Computed values

HSE06 hybrid DFT run on Ba3GdInS6 (10-11) surface in R-3c, no. 167, top layer half a plane of In, then S, from the bulk band edges finished: ionization potential (IP) = 6.17 eV